{"compound": "O hopping along Ge(for Si⁴⁺)-CH2(for O)-Si⁴⁺ in amorphous SiO2 with an oxygen vacancy (across 37: Si-O-Si 147°) at -6.0% strain", "method": "HSE06 (CP2K, on relaxed structures)", "reaction energy ΔE for the diffusion step [eV]": -0.961, "E_mig [eV]": 0.0047}
{"compound": "a (10-12) grain boundary in Ru with O in hole 1", "method": "PET-MAD (a learned potential, grain ang: 18, relaxed ang: 13)", "per-defect segregation energy [eV]": -1.70, "grain boundary energy per unit area [J m⁻²]": -0.848, "excess free volume [angstrom]": 0.496}
{"compound": "substitutional Sb at Ge site 20, coordinated by 7 Ti, 1 Ge and 1 Si, on the film side of the a-Ti₀.₅₀(Si,Ge)0.50/Si₀.₅Ge₀.₅ interface (wide sample 6)", "method": "PET-MAD (a learned potential, unrelaxed)", "segregation energy with respect to a bulk site [eV]": -0.223}
{"compound": "Se substituting for Si in plane 1 (site 1, 4 Si neighbors) at the a-Ti₀.₅₀Si₀.₅₀/Si interface, sample 19", "method": "HSE06 + SOC", "segregation energy with respect to a bulk site [eV]": -1.34, "shift in the Schottky barrier for electrons [eV]": -0.153}
{"compound": "Ga substituting for Si in plane 3 (site 1, 4 Si neighbors) at the a-Ti₀.₅₀Si₀.₅₀/Si interface, sample 14", "method": "r²SCAN (VASP, relaxed)", "segregation energy with respect to a bulk site [eV]": -1.26, "shift in the Schottky barrier for electrons [eV]": 0.359, "excess volume introduced by the dopant [Å^3]": 5.18}
{"compound": "interstitial Al in the amorphous film of an a-Ti₀.₅₀(Si,Ge)0.50/Si₀.₅Ge₀.₅ contact (site 2, 4 Ge and 1 Si neighbors, sample 11)", "method": "r²SCAN (VASP, relaxed)", "segregation energy with respect to a bulk site [eV]": -0.205, "shift in the Schottky barrier for electrons [eV]": 0.0186, "excess volume introduced by the dopant [Å^3]": 5.72}
{"compound": "Ru (101̄2) grain boundary with S at interstitial site 1", "method": "PET-MAD (a learned potential)", "per-defect segregation energy [eV]": -0.597, "grain boundary energy per unit area [J m⁻²]": 0.182, "excess free volume [angstrom]": 0.847}
{"compound": "O/Pd(111) at +4% strain", "method": "the mean of r²SCAN and BEEF-vdW", "adsorption energy E_ads of O at 1/4 monolayer [eV]": -1.52, "oxygen adsorption energy for the coverage step from 1/4 to 1/2 ML [eV]": -0.921, "wavenumber of the perpendicular mode of adsorbed O at 1/4 ML [cm⁻¹]": 390, "energy change on swapping the surface and subsurface layers under oxygen [eV atom⁻¹]": 0.00}
{"compound": "SiHCl insertion into H₃Si-NH₂", "method": "MP2 (PySCF)", "energy of the insertion transition state relative to the free reactants [kJ mol⁻¹]": -27.46, "overall reaction energy [kJ mol⁻¹]": -209.44}
{"compound": "Σ11(113) rhodium grain boundary containing an interstitial fluorine impurity at site 1", "method": "PET-MAD (a learned potential)", "per-defect segregation energy [eV]": -1.43, "excess free volume [angstrom]": 0.974}
{"compound": "Si⁰ → Si³⁺ → O diffusion pathway of Ga (entry 1, Si–Si = 2.35 Å, Si–O–Si = 115°) at the rough, +0.4% strained Si(001)–SiO₂ boundary", "method": "HSE06 hybrid DFT", "formation energy with respect to the atom in crystalline silicon [eV]": 2.08, "reaction energy ΔE for the diffusion step [eV]": 0.447, "E_mig [eV]": 0.515}
{"compound": "a Σ19(331) grain boundary in Rh with N in hole 1", "method": "PET-MAD (a learned potential)", "per-defect segregation energy [eV]": -0.715, "grain boundary energy per unit area [J m⁻²]": 0.483, "excess free volume [angstrom]": 0.575}
{"compound": "Si migration along O-Si⁴⁺-O in amorphous SiO₂ (model C, around site 33, Si-O-Si angles 126° and 155°)", "method": "HSE06 hybrid DFT", "formation energy with respect to the atom in crystalline silicon [eV]": 3.68, "reaction energy ΔE for the diffusion step [eV]": 0.192, "E_mig [eV]": 1.76}
{"compound": "W Σ3(111) with substitutional H at the compressed GB site", "method": "LDA (CP2K, on a learned potential's structure)", "specific resistance [fΩ m²]": 1.620}
{"compound": "oxygen on +3%-strained Co_ML/Cu(111)", "method": "the mean of r²SCAN and BEEF-vdW", "adsorption energy E_ads of O at 1/4 monolayer [eV]": -3.21, "oxygen adsorption energy for the coverage step from 1/4 to 1/2 ML [eV]": -2.18, "ΔE_ads(O, 1/2 → 1 ML) [eV]": -1.89, "change in work function at a coverage of 1/4 monolayer [eV]": 0.14, "wavenumber of the perpendicular mode of adsorbed O at 1/4 ML [cm⁻¹]": 427, "energy change on swapping the surface and subsurface layers under oxygen [eV atom⁻¹]": 0.58}
{"compound": "As for Si in plane 4 (site 1, with 4 Si as neighbours) at a contact of amorphous Ti0.50Si0.50 on Si, wide sample 5", "method": "a tunnelling model on r²SCAN (VASP, unrelaxed, k points: 3)", "log₁₀[ρc/(Ω cm²)]": -9.42}
{"compound": "P jump from Si³⁺ to Si⁴⁺ via bridging O in thick SiO₂/Si(001) interface model D at a strain of +0.5% (across bridge 22, ∠Si–O–Si = 152°)", "method": "HSE06 (CP2K, on a learned potential's structure)", "formation energy with respect to the atom in crystalline silicon [eV]": 2.48, "reaction energy ΔE for the diffusion step [eV]": 0.325}
{"compound": "O hopping along Si⁰-Si²⁺-SiH2(for O) at a Si(111)/SiO2 interface, model A (entry 70: Si-Si 2.31 Å, Si-O-Si 148°)", "method": "PET-MAD (a learned potential)", "reaction energy ΔE for the diffusion step [eV]": -0.761, "E_mig [eV]": 0.715}
{"compound": "Σ7 twist (0001) grain boundary in Ru with C in hole 1 and S for its tight atom", "method": "r²SCAN (our DFT code, on a learned potential's structure)", "specific resistance [fΩ m²]": 0.6871}
{"compound": "Pb migration along the Si²⁺–S–Si⁴⁺ path (S substituting for O) at a rough Si(001)/SiO₂ interface (across site 26, Si–O–Si angle 159°)", "method": "HSE06 hybrid DFT", "formation energy with respect to the atom in crystalline silicon [eV]": 1.06, "reaction energy ΔE for the diffusion step [eV]": 0.122}
{"compound": "Σ3(111) GB in Cu with S segregated to the large-volume substitutional site in a 5-fold supercell", "method": "r²SCAN (CP2K, on a learned potential's structure)", "specific resistance [fΩ m²]": 0.4883}
{"compound": "O/Nb(110) at +1.7% strain", "method": "PET-MAD (a learned potential)", "adsorption energy E_ads of O at 1/4 monolayer [eV]": -5.90, "oxygen adsorption energy for the coverage step from 1/4 to 1/2 ML [eV]": -5.75, "ΔE_ads(O, 1/2 → 1 ML) [eV]": -5.23, "wavenumber of the perpendicular mode of adsorbed O at 1/4 ML [cm⁻¹]": 477}
{"compound": "As_Ge at the a-Ti₀.₅₀(Si,Ge)0.50/Si₀.₅Ge₀.₅ contact (plane 3, site 3, 2 Ge + 2 Si neighbours, sample 1)", "method": "r²SCAN (VASP, relaxed)", "segregation energy with respect to a bulk site [eV]": -0.566, "shift in the Schottky barrier for electrons [eV]": -0.292, "excess volume introduced by the dopant [Å^3]": 1.58}
{"compound": "Pb hopping along O-Si⁴⁺-O at a Si(110)/SiO2 interface, model A (around 12: Si-O-Si 131° and 129°) at +3.8% strain", "method": "PET-MAD (a learned potential)", "formation energy with respect to the atom in crystalline silicon [eV]": 2.34, "reaction energy ΔE for the diffusion step [eV]": 0.612}